{"compound": "Ge2Si10H3", "system": "sheet, with Cl for the outermost H", "method": "sX-LDA", "VBM depth below vacuum [eV]": 6.15}
{"compound": "ordered MoSe1.5Te0.5", "system": "freestanding sheet", "method": "DFT-PBEsol", "remark": "doubtful", "VBM depth below vacuum [eV]": 5.43}
{"compound": "monoclinic ordered GeS0.5Te0.5", "space_group": "#11", "system": "(100) facet, 17.3 Å film", "method": "DFT (LDA)", "VBM depth below vacuum [eV]": 4.73}
{"compound": "HgZn3SSe3", "space_group": "Cm", "system": "(010) surface, 8.0 Å film", "method": "DFT (r2SCAN)", "VBM depth below vacuum [eV]": 5.94}
{"compound": "SnGe2", "space_group": "I41/amd", "system": "(001) surface, 9.0 Å film, hydrogen-capped", "method": "DFT (r2SCAN)", "VBM depth below vacuum [eV]": 4.72}
{"compound": "Hf3S5Te", "space_group": "P31m", "system": "sheet, 2 layers", "method": "rVV10", "remark": "doubtful", "VBM depth below vacuum [eV]": 5.91}
{"compound": "monoclinic CaLaCuTe3", "space_group": "#11", "system": "(010) facet, 6.4 Å film", "method": "hybrid DFT (HSE06)", "VBM depth below vacuum [eV]": 4.57}
{"compound": "Rb2NbO3F", "system": "(100)-oriented film, about 10 Å thick, with K for the outermost Rb", "method": "hybrid DFT (HSE06)", "VBM depth below vacuum [eV]": 5.01}
{"compound": "trigonal MgZn2N2", "space_group": "#164", "system": "(10-11) facet, 5.1 Å film", "method": "hybrid DFT (HSE06)", "VBM depth below vacuum [eV]": 4.19}
{"compound": "trigonal MgPb2SSe2", "space_group": "#156", "system": "(11-20) facet, 8.2 Å film", "method": "DFT-PBEsol", "VBM depth below vacuum [eV]": 4.96}
{"compound": "monoclinic Ge3Se2Te", "space_group": "#11", "system": "(010) facet, 8.1 Å film", "method": "DFT-PBEsol", "VBM depth below vacuum [eV]": 4.69}
{"compound": "NbMo2Se6", "system": "neutral Se vacancy (next to 1 Mo and 2 Nb) in a sheet, 27-atom cell", "method": "r2SCAN+D3(BJ)", "remark": "doubtful", "VBM depth below vacuum [eV]": 5.49}
{"compound": "monoclinic ordered In0.5Ga0.5P", "space_group": "#8", "system": "(010) facet, 10.0 Å film", "method": "DFT (r2SCAN)", "VBM depth below vacuum [eV]": 5.46}
{"compound": "4H-silver iodide", "system": "freestanding sheet, 1 layer", "method": "optPBE-vdW", "VBM depth below vacuum [eV]": 5.85}
{"compound": "LaSe2", "space_group": "Immm", "system": "(100) surface, 4.3 Å film", "method": "TASK", "VBM depth below vacuum [eV]": 5.13}
{"compound": "orthorhombic CdHg2Se2Te", "space_group": "#36", "system": "(110) facet, 13.2 Å film", "method": "DFT (r2SCAN)", "VBM depth below vacuum [eV]": 5.52}